DFT results

Re_2 on clean C54 TiSi2(001) by r²SCAN+rVV10 (remark: the thin slab distorts; the surface is metastable, as it has a lower form; this method missed its lab check; reactions weren't searched for, so a lower one may exist) -> energy of the surface-bond-breaking configuration relative to the lowest-energy intact configuration -3.47 eV